K₃Zn₂SnF₉ [P3̄m1, No. 164]; r²SCAN; effective hole mass parallel to the ab plane 1.7 m0; effective hole mass along the crystallographic c axis 2.0 m0